DFT results

Compound	Space group	Case	Method	Remark	Result
Cu2CdSiSe2Te2	Fmm2	-	r2SCAN50	-	calculated min. direct gap 3.544 eV
AuNiSn	P-62m	(11-20) biaxial strain, ε = +0.8%	HSE06	-	DOS within ~0.2 eV of E<sub>F</sub> 0.430 states/eV per atom
Ti<sub>2</sub>GaN	P6<sub>3</sub>/mmc	-	LDA	-	DOS within ~0.2 eV of E<sub>F</sub> 0.417 states/eV per atom
YRh<sub>2</sub>P<sub>2</sub>	P4/nmm	-	PBEsol+DMFT	-	largest paramagnetic-state d-shell local moment at long times 0.095 Bohr magnetons; max. d-shell μ<sub>inst</sub> 1.210 Bohr magnetons; QP mass enhancement 1.069
BaAuCu<sub>2</sub>	R-3m	-	HISS	-	volume per atom 23.8 Å³/atom
RuCo<sub>5</sub>	Cmmm	-	HSE06	doubtful: it relaxed to a cell whose proportions differ from the given one's by over 8%	DOS within ~0.2 eV of E<sub>F</sub> 0.311 states/eV per atom; electron spin polarization in an energy window around E<sub>F</sub> -36.59 %; largest atomic spin magnetic moment 2.284 Bohr magnetons
CsBrF<sub>2</sub>	P6<sub>3</sub>/mmc	-	PET-MAD-S 1.6 (machine-learned potential)	-	enthalpy of formation -1.96 eV/atom
lead zirconium oxide	Amm2	-	HSE06	-	calculated min. direct gap 4.006 eV; directionally averaged hole effective mass (harmonic mean) 0.567 m_e